First-principles data

Calculations on monoclinic InYCl6 in C2/m with DFT (LDA) yield a computed band-gap energy of 3.46 eV.
Calculations on Fe7Ni in Pmmm (-1.5% biaxial strain in the (001) plane) with hybrid DFT (HSE06) yield a magnetic moment of 2.66 μB/atom.
Calculations on hexagonal ZrScN in P-6m2 with DFT (PBEsol) yield a density of states within about 0.2 eV of the Fermi energy of 0.364 states/eV per atom.
Calculations on rhombohedral Cd6SnSe5Te2 in R3m with DFT (r2SCAN) yield an electron effective mass m* of 0.12 m₀.
With DFT (PBEsol), we obtain for LaCu2BiO2Se2 in P4mm a formation energy of -1.36 eV/atom.
Calculations on monoclinic Ga2Ru8TaZr5 in P2/m (+2.4% biaxial strain in the (100) plane) with DFT (r2SCAN) yield a V/N of 16.6 Å³ per atom.
With DFT (LDA), we obtain for Hf3PtS4Te4 in P2/m (+2% biaxial strain in the (100) plane) a density of states within about 0.4 eV of the Fermi energy of 0.283 states/eV per atom.
With DFT (PBEsol), we obtain for trigonal Al3CuNi2 in P3m1 (on the lattice of Ni2AgAl3) a C33 of 208.5 GPa, a C44 of 42.89 GPa, a Voigt-Reuss-Hill Poisson ratio ν_VRH of 0.309, a v_L (polycrystal) of 5.300 km/s, a transverse sound velocity v_t of the polycrystalline aggregate of 2.787 km/s and a θ_D from the mean sound velocity of 387.6 K.
With HSE06+D3, we obtain for orthorhombic SO2 in Aea2 (at 2 GPa) a computed band-gap energy of 4.09 eV.
With PET-OMat-S (machine-learned potential), we obtain for tetragonal V2Sc2SiGe in I4mm a formation energy of -0.61 eV/atom.
With PET-OMAD-S (machine-learned potential), we obtain for HfZr3P4 in P-6m2 a V/N of 18.0 Å³ per atom.
With WC, we obtain for monoclinic ZnHgMg2S4 in Cm an optical transition energy (median) of 5.725 eV.
With rev-vdW-DF2, we obtain for hexagonal MoS2 in P-6m2 a computed direct gap E_g,dir of 1.684 eV.
Calculations on monoclinic B5N3As2 in Cm (+1% biaxial strain in the (001) plane) with DFT (r2SCAN) yield a cell length a of 9.649 Å, a lattice parameter b of 2.936 Å, a unit cell dimension c of 7.166 Å, a ρ_calc of 4.628 g/cm³, a mean NN distance of 1.680 Å and a shortest As–neighbor distance in the first coordination shell of 1.969 Å.
With DFT (LDA), we obtain for CH3Cl in P21/c a computed band-gap energy of 5.01 eV.
With r2SCAN+D3(BJ), we obtain for monoclinic Ga5InTe3Se3 in Cm a cell length a of 17.15 Å, a lattice parameter b of 3.968 Å, a unit cell dimension c of 10.41 Å, a ρ_calc of 5.239 g/cm³, a mean NN distance of 2.512 Å and a conventional unit cell angle β of 104.3 °.
Calculations on trigonal CrNb3Ti2N6 in P3m1 (on the lattice of Hf2Nb3CrN6) with hybrid DFT (HSE06) yield a computed band-gap energy of 0.00 eV.
With RPA@r2SCAN, we obtain for L21 AlRu2Nb a formation energy of -0.69 eV/atom.
Calculations on tetragonal ZnSc2GdN in P4/mmm (at 2.5 GPa) with DFT (PBEsol) yield a change in cell volume of -2.349 %.
Calculations on Y2Ni5Si2 in P4/mmm with vdW-DF-cx yield a formation energy of -0.61 eV/atom.
With WC, we obtain for tetragonal NiAg in P4/mmm a formation energy of 0.28 eV/atom.
Calculations on monoclinic NbTlO4 in P2/c with vdW-DF2 yield an electron effective mass m* of 0.89 m₀.
Calculations on Fr2KScCl6 in Fm-3m with DFT (PBEsol) yield a computed direct gap E_g,dir of 4.091 eV.
Calculations on orthorhombic WN in Pnma with DFT (LDA) yield a density of states within about 0.2 eV of the Fermi energy of 0.415 states/eV per atom.